With PBEsol, we obtain for trigonal CrPtTe4 (P-3m1, no. 164) a volume of 24.5 Å³ per atom. With PBE, we obtain for fcc LaH3(110) surface (t_film = 5.8 Å) an ionization potential of 2.51 eV. With PBE+D3(BJ), we obtain for Si substituting for Bi in BiSbBr6 (R3) (1 in 4) a lattice constant a of 6.986 Å, a lattice constant c of 19.08 Å, a mean distance from the doped site to its 6 nearest neighbours of 2.576 Å and a change in volume per atom of -2.458 %. Calculations on a neutral missing Hf atom (v_Hf) (site 3 of 3) in monoclinic HfZrN2 (Pm, no. 6) (24 atoms/cell) with r2SCAN yield a density of states within about 0.4 eV of the Fermi level of 0.253 states/eV per atom. With PBE, we obtain for neutral Hf on the Zr site (Hf_Zr) in hexagonal HfZr (P-6m2, no. 187) (36 atoms/cell) a density of states within about 0.4 eV of the Fermi level of 0.935 states/eV per atom. Calculations on a nanosheet of tetragonal Ti2CO2 (I-4m2, no. 119) (2-layer-thick film) with PBE+D3(BJ) (remark: doubtful) yield a hole mass (harmonic mean over directions) of 2.850 m_e. Calculations on rocksalt TaC(110) surface (t_film = 12.6 Å) with LDA yield a density of states within about 0.2 eV of the Fermi level of 0.404 states/eV per atom. Calculations on a nanosheet of tetragonal LiO4I (I4_1/a, no. 88) (1-layer) with MACE-MPA-0+D3(BJ) (machine-learned potential) yield a cleavage energy of 0.21 J/m². With MACE-MPA-0 (machine-learned potential), we obtain for a neutral missing Hf atom (v_Hf) (site 1 of 2) in tetragonal Hf3ZrO8 (P-42m, no. 111) (vs. pure elements, 24 atoms/cell) a formation energy of 16.06 eV. With r2SCAN, we obtain for rutile-type WO2 a density of states within about 0.2 eV of the Fermi level of 0.279 states/eV per atom. Calculations on tetragonal SrCaH4 (P4/mmm, no. 123) with PBEsol yield a lattice constant a of 3.943 Å and a lattice constant c of 5.604 Å. With r2SCAN, we obtain for Sn substituting for As in Rh2As (Fm-3m) (1 in 8) a lattice constant a of 5.739 Å, a mean distance from the doped site to its 8 nearest neighbours of 2.592 Å and a change in volume per atom of 2.284 %. With r2SCAN, we obtain for the (001) surface of CdO (Fm-3m) (4.7 Å film) an ionization potential of 5.01 eV. Calculations on tetragonal FeCoPd(100) surface (I4mm, no. 107) (t_film = 5.8 Å) with PBE yield a work function of 4.57 eV. With rVV10, we obtain for a neutral missing Mo atom (Va_Mo) (site 1 of 2) in trigonal Mo2V2SeTe7 (P3m1, no. 156) (36 atoms/cell) a density of states within about 0.4 eV of the Fermi level of 0.629 states/eV per atom, a spin polarisation near the Fermi level of -6.68 %, a net spin moment of the cell of 5.351 μB and a largest spin moment on one atom of 0.953 μB. With PBE, we obtain for chalcopyrite AgInTe2(110) surface (t_film = 9.3 Å) a mean distance to the nearest neighbour of 2.771 Å, a distance between the film's outermost nuclei of 7.810 Å and a shortest distance between two atoms of 2.721 Å. Calculations on tetragonal CaPd2As2(100) surface (I4/mmm, no. 139) (t_film = 6.4 Å) with r2SCAN (remark: doubtful) yield a density of states within about 0.2 eV of the Fermi level of 0.385 states/eV per atom. With HSE06@PBE, we obtain for a B dopant on an Al site (B_Al) in tetragonal AlPO4 (I-4, no. 82) (1/5 substitution) a calculated widest gap near the Fermi level of 7.817 eV and a calculated gap between filled and empty levels of 7.817 eV. As measured, undoped AlPO4 (phase not stated) has an optical gap of 8.1 eV. Calculations on CuPt-ordered GaInSb2 with LDA yield a volume of 30.6 Å³ per atom. With r2SCAN, we obtain for hexagonal SrCu5 (P6/mmm, no. 191) (ε_biaxial = +3%, strain plane (0001)) a density of states within about 0.4 eV of the Fermi level of 0.386 states/eV per atom. With PBEsol, we obtain for trigonal Ga3PAsSb(11-20) surface (P3m1, no. 156) (t_film = 6.1 Å) a calculated smallest direct gap of 0.316 eV. With PBE, we obtain for HfPtGe2 (Pmn21) (remark: doubtful: it includes the strain energy of another functional's geometry) a formation energy of -0.49 eV per atom. With AM05, we obtain for orthorhombic TiPtSi (Pnma, no. 62) a calculated band gap of 0.00 eV. With r2SCAN, we obtain for tetragonal BaSrAlNbO6 (I4/mmm, no. 139) (remark: doubtful: the cell and its end members may not have kept one structure) an energy of mixing from Sr2AlNbO6 and Ba2AlNbO6 in the P4/mmm structure of 6.400 meV/atom. With PET-OMat-S (machine-learned potential), we obtain for rhombohedral LaBiFe2O6 (R3, no. 146) a shear modulus (Hill average) of 62.49 GPa, a Young's modulus (Hill average) of 159.7 GPa, an elastic constant C11 of 247.1 GPa, an elastic constant C12 of 116.2 GPa, an elastic constant C13 of 61.92 GPa and an elastic constant C33 of 155.6 GPa. Calculations on monoclinic NiCu2(100) surface (C2/m, no. 12) (t_film = 7.6 Å) with PBE yield a density of states within about 0.2 eV of the Fermi level of 1.038 states/eV per atom. With PBE, we obtain for monoclinic Cr3Fe2 (C2/m, no. 12) a density of states within about 0.2 eV of the Fermi level of 0.938 states/eV per atom, a spin polarisation near the Fermi level of 23.67 % and a largest spin moment on one atom of 1.770 μB. With PBEsol, we obtain for the (100) surface of YMnAl (P4/nmm) (4.2 Å film) (remark: doubtful) a density of states within about 0.2 eV of the Fermi level of 0.893 states/eV per atom. With PBE, we obtain for w-BN(11-20) surface (t_film = 3.8 Å) a calculated band gap of 2.17 eV. As measured, bulk BN (hexagonal, P63/mmc) has a band gap of 5.97 eV (single crystal). With PBEsol, we obtain for rhombohedral Cd2Zn3S3Te2(11-20) surface (R3m, no. 160) (t_film = 6.1 Å) an ionization potential of 5.62 eV. With r2SCAN, we obtain for neutral Zr on the Nb site (Zr_Nb) in orthorhombic ZrTiNbN3 (Imm2, no. 44) (vs. pure elements, 30 atoms/cell) a formation energy of -1.52 eV. With r²SCAN+D3(BJ), we obtain for a nanosheet of stibnite Sb2S3 (1-layer) a cleavage energy of 0.47 J/m².